According to HSE06 (partly with r2SCAN force constants) + T-matrix and Boltzmann transport, a Cr atom occupying a C lattice site in 4H-carborundum (4H polytype, quasi-cubic (k) C site, neutral, 2 unpaired electrons, Cr relaxed off the site, like an interstitial beside a vacancy, averaged over directions) (remark: the same calculation in r2SCAN missed its lab check; leaves out scattering by the defect's spin or reorientation; from a small supercell, whose images affect the defect strongly) has a κ_lat(300 K) at a defect concentration of 1×10¹⁷ cm⁻³ of 468 W m-1 K-1, a lattice component of the thermal conductivity at 300 K with 1 × 10¹⁸ defects per cm³ of 442 W m-1 K-1, a lattice thermal conductivity (LTC) with 1 × 10^19 defects/cm^3 at T = 300 K of 328 W m-1 K-1 and a phonon thermal conductivity at 300 K and a defect density of 1 × 10²⁰ cm⁻³ of 163 W m-1 K-1.